| Compound | Symmetry | Case | Theory | Result |
|---|---|---|---|---|
| Ru7B3 | P63mc, hexagonal | Pt substituting for Ru (Pt_{Ru}) (site 1 of 3), 1 out of 28 | r²SCAN | density of states within about 0.4 eV of the Fermi level 0.822 states/eV per atom |
| RuPtNi2Al4 | P4mm, tetragonal | neutral vacant Al site (Va_{Al}) (next to 6 Al, 4 Ni and 4 Pt), supercell of 32 atoms | MS0 | density of states within about 0.4 eV of the Fermi level 0.354 states/eV per atom |
| CaYZn4 | Immm, orthorhombic | - | HSE | density of states within about 0.4 eV of the Fermi level 0.489 states/eV per atom |
| infinite-layer SrCuO2 | P4/mmm | Pt substituting for Cu, 1 in 8 | r²SCAN | density of states within about 0.4 eV of the Fermi level 0.293 states/eV per atom |
| SrMg6Ga2 | P4/mmm, tetragonal | - | vdW-DF-cx | density of states within about 0.4 eV of the Fermi level 0.397 states/eV per atom |
| Nb2In | I4/mmm, tetragonal | - | r2SCAN+rVV10 | density of states within about 0.4 eV of the Fermi level 0.809 states/eV per atom |
| A15 Mo3Pt | Pm-3n, cubic | Si substituting for Pt (Si_{Pt}), 1 out of 8 | r2SCAN+SOC | density of states within about 0.4 eV of the Fermi level 0.876 states/eV per atom |
| Pd3Ni5 | R-3m, rhombohedral | Mn substituting for Ni (Mn_{Ni}) (next to 12 Ni), doped with 20% manganese | LDA | density of states within about 0.4 eV of the Fermi level 1.682 states/eV per atom; spin polarisation near the Fermi level -22.84 %; net spin moment of the cell 3.979 μB; largest spin moment on one atom 1.412 μB |
| ScS | P63/mmc | (11-20) surface, 3.6 Å film | HSE | density of states within about 0.4 eV of the Fermi level 0.472 states/eV per atom |
| WPd2Ag | P4/mmm | neutral Ag vacancy, 32-atom cell | GGA-PBEsol | density of states within about 0.4 eV of the Fermi level 0.571 states/eV per atom |
| ZnMnAsO | P4/nmm, tetragonal | neutral native O interstitial (O_{i}), supercell of 32 atoms | r²SCAN | density of states within about 0.4 eV of the Fermi level 0.325 states/eV per atom; spin polarisation near the Fermi level 9.32 %; largest spin moment on one atom 4.120 μB |
| Pt2Al3 | P-3m1 | Zn substituting for Al (11-fold site), 1 in 27 | GGA-PBEsol | density of states within about 0.4 eV of the Fermi level 0.199 states/eV per atom |
| CaAuBi | Cmc21 | Mg substituting for Au, 1 in 8 | GGA-PBEsol | density of states within about 0.4 eV of the Fermi level 0.306 states/eV per atom |
| HfTi2N3 | P4/nmm, tetragonal | C substituting for N (C_{N}) (next to 6 Ti), 1 out of 24 | r²SCAN | density of states within about 0.4 eV of the Fermi level 0.371 states/eV per atom |
| NbSn2S6 | - | Sb substituting for Sn (Sb_{Sn}) in a sheet, 1 out of 8 | r²SCAN | density of states within about 0.4 eV of the Fermi level 0.195 states/eV per atom |
| MgPdGa | P-6m2 | neutral Mg-on-Ga antisite, 36-atom cell | r²SCAN | density of states within about 0.4 eV of the Fermi level 0.300 states/eV per atom |